formula & symmetry & functional & remark & result \\
\hline
ordered Sr$_{1.75}$Ca$_{0.25}$N & R3m & PBEsol & - & Voigt–Reuss–Hill shear modulus 11.54 GPa; VRH-averaged elastic modulus E 30.46 GPa; elastic tensor component C$_{11}$ 78.01 GPa; elastic tensor component C$_{12}$ 23.82 GPa; elastic tensor component C$_{13}$ 4.69 GPa; elastic tensor component C$_{33}$ 45.80 GPa \\
MgZnTl$_2$F$_6$ & Fm-3m & PET-MAD-S 1.6 (machine-learned potential) & - & Voigt–Reuss–Hill shear modulus 36.64 GPa; VRH-averaged elastic modulus E 95.10 GPa; Γ-point frequency of the computational cell's topmost phonon branch 463.0 1/cm; ν$_{VRH}$ 0.298; aggregate compressional wave velocity V$_P$ 4.143 km s⁻¹; isotropic aggregate V$_S$ 2.223 km s⁻¹ \\
YNiBi & P63/mmc & LDA & - & Voigt–Reuss–Hill shear modulus 26.34 GPa; VRH-averaged elastic modulus E 72.48 GPa; elastic tensor component C$_{11}$ 162.1 GPa; elastic tensor component C$_{12}$ 137.3 GPa; elastic tensor component C$_{13}$ 66.38 GPa; elastic tensor component C$_{33}$ 95.84 GPa \\
SrAsH & R3m & PET-OMat-S (machine-learned potential) & - & Voigt–Reuss–Hill shear modulus 18.83 GPa; VRH-averaged elastic modulus E 47.44 GPa; elastic tensor component C$_{11}$ 58.82 GPa; elastic tensor component C$_{12}$ 23.51 GPa; elastic tensor component C$_{13}$ 21.13 GPa; elastic tensor component C$_{33}$ 48.54 GPa \\
La2Au3Cu & Pmm2 & MACE-MPA-0 (machine-learned potential) & - & Voigt–Reuss–Hill shear modulus 14.52 GPa; VRH-averaged elastic modulus E 40.85 GPa; ν$_{VRH}$ 0.406; aggregate compressional wave velocity V$_P$ 2.917 km s⁻¹; isotropic aggregate V$_S$ 1.159 km s⁻¹; θ$_D$^el 135.8 K \\
AgGaSe$_2$ & P-4m2 & PBEsol & - & Voigt–Reuss–Hill shear modulus 18.14 GPa; VRH-averaged elastic modulus E 49.45 GPa; elastic tensor component C$_{11}$ 88.34 GPa; elastic tensor component C$_{12}$ 34.19 GPa; elastic tensor component C$_{13}$ 53.46 GPa; elastic tensor component C$_{33}$ 85.69 GPa \\
VAuAl & P63/mmc & SevenNet-l3i5 (machine-learned potential) & not the ground state & Voigt–Reuss–Hill shear modulus 48.28 GPa; VRH-averaged elastic modulus E 131.4 GPa; elastic tensor component C$_{11}$ 235.2 GPa; elastic tensor component C$_{12}$ 161.3 GPa; elastic tensor component C$_{13}$ 97.06 GPa; elastic tensor component C$_{33}$ 237.7 GPa \\
MgHfIr$_2$ & Fm-3m & PET-OMAD-S (machine-learned potential) & - & Voigt–Reuss–Hill shear modulus 85.97 GPa; VRH-averaged elastic modulus E 224.5 GPa; elastic tensor component C$_{11}$ 266.3 GPa; elastic tensor component C$_{12}$ 155.8 GPa; elastic tensor component C$_{44}$ 115.6 GPa; ν$_{VRH}$ 0.306 \\
CsKYInCl$_6$ & R3 & PET-MAD-S 1.6 (machine-learned potential) & - & Voigt–Reuss–Hill shear modulus 5.71 GPa; VRH-averaged elastic modulus E 15.32 GPa; elastic tensor component C$_{11}$ 28.72 GPa; elastic tensor component C$_{12}$ 15.17 GPa; elastic tensor component C$_{13}$ 11.14 GPa; elastic tensor component C$_{33}$ 18.72 GPa \\
HfGeO$_4$ & P2$_1$2$_1$2 & PET-OMat-S (machine-learned potential) & - & Voigt–Reuss–Hill shear modulus 81.73 GPa; VRH-averaged elastic modulus E 215.7 GPa; ν$_{VRH}$ 0.320; aggregate compressional wave velocity V$_P$ 6.232 km s⁻¹; isotropic aggregate V$_S$ 3.209 km s⁻¹; θ$_D$^el 481.2 K \\
ordered HgS$_{0.25}$Te$_{0.75}$ & Cm & Stillinger-Weber (force field) & - & Voigt–Reuss–Hill shear modulus 15.46 GPa; VRH-averaged elastic modulus E 41.79 GPa; Γ-point frequency of the computational cell's topmost phonon branch 318.7 1/cm; ν$_{VRH}$ 0.351; aggregate compressional wave velocity V$_P$ 2.892 km s⁻¹; isotropic aggregate V$_S$ 1.384 km s⁻¹ \\
Sc$_3$P$_2$Se & Immm & MACE-MPA-0 (machine-learned potential) & - & Voigt–Reuss–Hill shear modulus 66.31 GPa; VRH-averaged elastic modulus E 158.9 GPa; ν$_{VRH}$ 0.198; aggregate compressional wave velocity V$_P$ 6.664 km s⁻¹; isotropic aggregate V$_S$ 4.087 km s⁻¹; θ$_D$^el 501.4 K \\
Pb2CdS3 & Immm & SevenNet-l3i5 (machine-learned potential) & - & Voigt–Reuss–Hill shear modulus 20.71 GPa; VRH-averaged elastic modulus E 55.68 GPa; ν$_{VRH}$ 0.344; aggregate compressional wave velocity V$_P$ 3.550 km s⁻¹; isotropic aggregate V$_S$ 1.731 km s⁻¹; θ$_D$^el 198.2 K \\
LaSc$_3$ & Cmmm & MACE-MPA-0 (machine-learned potential) & - & Voigt–Reuss–Hill shear modulus 29.81 GPa; VRH-averaged elastic modulus E 73.83 GPa; ν$_{VRH}$ 0.238; aggregate compressional wave velocity V$_P$ 4.583 km s⁻¹; isotropic aggregate V$_S$ 2.687 km s⁻¹; θ$_D$^el 293.7 K \\
Ti$_4$PN$_2$S & P-6m2 & MACE-MPA-0 (machine-learned potential) & - & Voigt–Reuss–Hill shear modulus 117.5 GPa; VRH-averaged elastic modulus E 292.9 GPa; elastic tensor component C$_{11}$ 329.5 GPa; elastic tensor component C$_{12}$ 107.1 GPa; elastic tensor component C$_{13}$ 138.9 GPa; elastic tensor component C$_{33}$ 306.8 GPa \\
Ti$_2$Cu$_2$InGa & P-6m2 & PET-OMAD-S (machine-learned potential) & - & Voigt–Reuss–Hill shear modulus 56.59 GPa; VRH-averaged elastic modulus E 146.1 GPa; elastic tensor component C$_{11}$ 221.5 GPa; elastic tensor component C$_{12}$ 97.51 GPa; elastic tensor component C$_{13}$ 73.30 GPa; elastic tensor component C$_{33}$ 147.8 GPa \\
K$_2$Zn$_2$STe$_2$ & C2/m & PET-OMAD-S (machine-learned potential) & - & Voigt–Reuss–Hill shear modulus 12.24 GPa; VRH-averaged elastic modulus E 31.69 GPa; Γ-point frequency of the computational cell's topmost phonon branch 353.7 1/cm; ν$_{VRH}$ 0.294; aggregate compressional wave velocity V$_P$ 3.217 km s⁻¹; isotropic aggregate V$_S$ 1.736 km s⁻¹ \\
HgInSbSe & R3m & r²SCAN & - & Voigt–Reuss–Hill shear modulus 17.98 GPa; VRH-averaged elastic modulus E 47.40 GPa; elastic tensor component C$_{11}$ 69.14 GPa; elastic tensor component C$_{12}$ 29.08 GPa; elastic tensor component C$_{13}$ 28.28 GPa; elastic tensor component C$_{33}$ 81.75 GPa \\
MgZn$_5$S$_2$Se$_4$ & Cm & MACE-MPA-0 (machine-learned potential) & - & Voigt–Reuss–Hill shear modulus 24.94 GPa; VRH-averaged elastic modulus E 65.53 GPa; ν$_{VRH}$ 0.314; aggregate compressional wave velocity V$_P$ 4.579 km s⁻¹; isotropic aggregate V$_S$ 2.386 km s⁻¹; θ$_D$^el 279.1 K \\
HgSn$_3$S$_2$Te$_2$ & Cm & PET-OMat-S (machine-learned potential) & - & Voigt–Reuss–Hill shear modulus 7.98 GPa; VRH-averaged elastic modulus E 21.89 GPa; Γ-point frequency of the computational cell's topmost phonon branch 225.0 1/cm; ν$_{VRH}$ 0.372; aggregate compressional wave velocity V$_P$ 2.635 km s⁻¹; isotropic aggregate V$_S$ 1.190 km s⁻¹ \\
Sb2S2Se & R-3m & rev-vdW-DF2 & - & Voigt–Reuss–Hill shear modulus 25.12 GPa; VRH-averaged elastic modulus E 62.20 GPa; elastic tensor component C$_{11}$ 92.13 GPa; elastic tensor component C$_{12}$ 28.74 GPa; elastic tensor component C$_{13}$ 23.89 GPa \\
Fr$_2$CsRbPt$_2$H$_4$ & Amm2 & HISS & - & Voigt–Reuss–Hill shear modulus 5.39 GPa; VRH-averaged elastic modulus E 14.36 GPa; Γ-point frequency of the computational cell's topmost phonon branch 1992 1/cm; energy of mixing ΔE$_{mix}$ (reference states: Fr$_3$CsPt$_2$H$_4$ and CsRb$_3$Pt$_2$H$_4$, both in space group Amm2) 4.486 meV atom⁻¹; ν$_{VRH}$ 0.333; aggregate compressional wave velocity V$_P$ 1.805 km s⁻¹ \\
InGa2B2Sb5 & R3m & PBEsol & - & Voigt–Reuss–Hill shear modulus 29.65 GPa; VRH-averaged elastic modulus E 76.28 GPa; elastic tensor component C$_{11}$ 92.54 GPa; elastic tensor component C$_{12}$ 41.12 GPa; elastic tensor component C$_{13}$ 34.97 GPa; elastic tensor component C$_{33}$ 133.3 GPa \\
Cd$_4$Mg$_2$STe$_5$ & P3m1 & PET-OMat-S+D3(BJ) (machine-learned potential) & - & Voigt–Reuss–Hill shear modulus 11.87 GPa; VRH-averaged elastic modulus E 32.41 GPa; elastic tensor component C$_{11}$ 58.66 GPa; elastic tensor component C$_{12}$ 31.33 GPa; elastic tensor component C$_{13}$ 28.29 GPa; elastic tensor component C$_{33}$ 68.32 GPa \\
Ga$_5$N$_2$P$_3$ & R3m & PBEsol & - & Voigt–Reuss–Hill shear modulus 55.56 GPa; VRH-averaged elastic modulus E 141.4 GPa; elastic tensor component C$_{11}$ 175.1 GPa; elastic tensor component C$_{12}$ 66.28 GPa; elastic tensor component C$_{13}$ 56.53 GPa; elastic tensor component C$_{33}$ 229.0 GPa \\
ordered HgSe$_{0.25}$Te$_{0.75}$ & Pmm2 & Stillinger-Weber (force field) & - & Voigt–Reuss–Hill shear modulus 15.11 GPa; VRH-averaged elastic modulus E 40.69 GPa; ν$_{VRH}$ 0.346; aggregate compressional wave velocity V$_P$ 2.811 km s⁻¹; isotropic aggregate V$_S$ 1.362 km s⁻¹; θ$_D$^el 143.2 K \\
V$_2$MoN$_3$ & R32 & PET-MAD-S 1.6 (machine-learned potential) & - & Voigt–Reuss–Hill shear modulus 223.9 GPa; VRH-averaged elastic modulus E 535.2 GPa; elastic tensor component C$_{11}$ 559.7 GPa; elastic tensor component C$_{12}$ 168.8 GPa; elastic tensor component C$_{13}$ 111.0 GPa; elastic tensor component C$_{33}$ 738.2 GPa \\
WCdBa$_2$O$_6$ & I4/m & LDA & - & Voigt–Reuss–Hill shear modulus 43.52 GPa; VRH-averaged elastic modulus E 118.8 GPa; elastic tensor component C$_{11}$ 222.1 GPa; elastic tensor component C$_{12}$ 98.78 GPa; elastic tensor component C$_{13}$ 112.2 GPa \\
KAuO2 & C2/m & SevenNet-l3i5+D3(BJ) (machine-learned potential) & - & Voigt–Reuss–Hill shear modulus 14.32 GPa; VRH-averaged elastic modulus E 39.19 GPa; ν$_{VRH}$ 0.368; aggregate compressional wave velocity V$_P$ 3.227 km s⁻¹; isotropic aggregate V$_S$ 1.474 km s⁻¹; θ$_D$^el 192.8 K \\
ordered Cd$_{0.25}$Zn$_{0.75}$O & P-4m2 & PBEsol & - & Voigt–Reuss–Hill shear modulus 29.91 GPa; VRH-averaged elastic modulus E 83.56 GPa; elastic tensor component C$_{11}$ 192.7 GPa; elastic tensor component C$_{12}$ 84.22 GPa; elastic tensor component C$_{13}$ 126.0 GPa \\
Co$_2$Ir & P-6m2 & PET-OMat-S (machine-learned potential) & not the ground state & Voigt–Reuss–Hill shear modulus 112.9 GPa; VRH-averaged elastic modulus E 284.2 GPa; elastic tensor component C$_{11}$ 381.4 GPa; elastic tensor component C$_{12}$ 122.2 GPa; elastic tensor component C$_{13}$ 103.6 GPa; elastic tensor component C$_{33}$ 346.0 GPa \\
Al3P2As & P-4m2 & PET-OMat-S (machine-learned potential) & - & Voigt–Reuss–Hill shear modulus 44.01 GPa; VRH-averaged elastic modulus E 110.8 GPa; elastic tensor component C$_{11}$ 144.4 GPa; elastic tensor component C$_{12}$ 29.88 GPa; elastic tensor component C$_{13}$ 56.52 GPa; elastic tensor component C$_{33}$ 116.6 GPa \\